{"compound": "short-circuited W(110)/Hf₀.₅Zr₀.₅O₂(001)/W(110) capacitor with a polar Pca2_1 film", "system": "8 cation planes thick, ordered alloy, bcc W strained to fit the film, single domain, polarization counted from cubic fluorite, with Ga in place of all the outermost cations and 1/2 O removed for each outermost cation at its top interface, polarized away from the top interface", "method": "LDA on r2SCAN+rVV10 geometries", "remark": "not checked against measurements; an interface reacted", "change in the top electron barrier on going from the stoichiometric to the off-stoichiometric interface [eV]": 1.25}
{"compound": "short-circuited Mo(110)/HfO₂(001)/Mo(110) capacitor with a polar Pca2_1 film", "system": "8 cation planes thick, bcc Mo strained to fit the film, abrupt single-domain model, polarization counted from cubic fluorite, with 1/2 O removed for each outermost cation at its top interface, polarized away from the top interface", "method": "TASK on r2SCAN+rVV10 geometries", "remark": "not checked against measurements", "change in the top electron barrier on going from the stoichiometric to the off-stoichiometric interface [eV]": -0.25}
{"compound": "WZ AlN(0001) between (0001)-oriented ruthenium plates with no voltage across them", "system": "8 cation planes thick, hcp Ru strained to fit the film, abrupt single-domain model, with 1/3 N added for each outermost cation at its top interface, polarized toward the top interface", "method": "TASK on r2SCAN+rVV10 geometries", "remark": "not checked against measurements; sensitive to the k-mesh in the reference capacitor", "change in the top electron barrier on going from the stoichiometric to the off-stoichiometric interface [eV]": -0.24}
{"compound": "short-circuited Mo(110)/Hf₀.₅Zr₀.₅O₂(001)/Mo(110) capacitor with a polar Pca2_1 film", "system": "8 cation planes thick, ordered alloy, bcc Mo strained to fit the film, abrupt single-domain model, polarization counted from cubic fluorite, with La in place of all the outermost cations and 1/2 O removed for each outermost cation at its top interface, polarized toward the top interface", "method": "PBEsol on r2SCAN+rVV10 geometries", "remark": "not checked against measurements", "change in the top electron barrier on going from the stoichiometric to the off-stoichiometric interface [eV]": 0.04}
{"compound": "RuO₂/o-Hf₀.₅Zr₀.₅O₂/RuO₂ stack in short circuit ((001)-oriented Pca2_1 film, O-terminated (100) electrodes)", "system": "8 cation planes thick, ordered alloy, rutile RuO2 strained to fit the film, abrupt single-domain model, polarization counted from cubic fluorite, with 1 O removed for each outermost cation at its top interface, polarized toward the top interface", "method": "RPBE on r2SCAN+rVV10 geometries", "remark": "not checked against measurements; an electrode reconstructed; sensitive to spin in the reference capacitor; the reference film became distorted at an interface", "change in the top electron barrier on going from the stoichiometric to the off-stoichiometric interface [eV]": 0.25}
{"compound": "capacitor at V = 0 (film: wurtzite Al₀.₆₇Sc₀.₃₃N (0001), both electrodes: TiN (111) with Ti termination)", "system": "8 cation planes thick, ordered alloy with zigzag chains of the rarer cation, rock-salt TiN strained to fit the film, abrupt single-domain model, with Hf in place of all the outermost cations at its top interface, polarized toward the top interface", "method": "LDA on r2SCAN+rVV10 geometries", "remark": "not checked against measurements; the electrode is strained by up to 5.6%", "change in the top electron barrier on going from the stoichiometric to the off-stoichiometric interface [eV]": -0.80}
{"compound": "a shorted capacitor of polar (Pca21) Hf0.5Zr0.5O2 (111) between Rh(111) electrodes", "system": "6 cation planes thick, ordered alloy, fcc Rh strained to fit the film, abrupt single-domain model, polarization counted from cubic fluorite, with 1/2 O added for each outermost cation at its top interface, polarized toward the top interface", "method": "LDA on r2SCAN+rVV10 geometries", "remark": "not checked against measurements", "change in the top electron barrier on going from the stoichiometric to the off-stoichiometric interface [eV]": 0.61}
{"compound": "shorted PbTiO₃ FeCAP (P4mm phase, (001) orientation) with SrO-terminated SrRuO₃(001) on both sides", "system": "17 cation planes thick, ending in TiO2, cubic perovskite SrRuO3 strained to fit the film, abrupt single-domain model, with Nb in place of all the outermost cations at its top interface, polarized away from the top interface", "method": "RPBE on r2SCAN+rVV10 geometries", "remark": "not checked against measurements; sensitive to the k-mesh; carriers spilled into the film in r2SCAN+rVV10, so barriers and fields reflect a pinned band edge, not the interface; electrons in the film probably pin an interface's barrier; sensitive to spin in the reference capacitor; a band edge is near the Fermi level in r2SCAN+rVV10, so carriers may spill into the film in the reference capacitor", "change in the top electron barrier on going from the stoichiometric to the off-stoichiometric interface [eV]": -0.98}